DFT results

HfO2 (Pca21), hafnium-site magnesium, charge -1, spin 1/2, about C1 symmetry, nucleus: Hf with 7 O at 2.02 to 2.24 Å, 2.24 Å from the atom with the most spin | DD-PBE0 on HSE06 geometries (remark: this charge is never the stable one; the electron may be partly the host's own; the isotropic part lacks core polarization) | isotropic ¹⁷⁷Hf hyperfine coupling a -15.6 MHz | axial ¹⁷⁷Hf hyperfine coupling b (A∥ = a + 2b) 0.31 MHz